DFT results

[DFT-r2SCAN] Sn2Co2VTa (Pm): electron mass 3° off the ab-plane normal = 0.55 m₀, electron effective mass along [010] = 0.95 m₀, effective electron mass at 3° to the a direction = 1.1 m₀
[r2SCAN+U] WCoCa2O6 (C2/m): electron effective mass along [010] = 0.83 m₀, electron mass 26° off the ab-plane normal = 5.0 m₀, electron effective mass at 6° from [10−1] = 24 m₀
[r2SCAN+U+rVV10] Sn2MnKCl8 (P-1): electron effective mass at 2° from [1−11] = 0.79 m₀, electron effective mass at 23° from the b axis = 2.5 m₀, electron effective mass at 12° from [10−1] = 14 m₀
[r2SCAN+rVV10] MgAl2Te2Se2 (C2): effective electron mass at 3° to the a direction = 0.27 m₀, electron effective mass along [010] = 0.40 m₀, electron mass 3° off the ab-plane normal = 0.46 m₀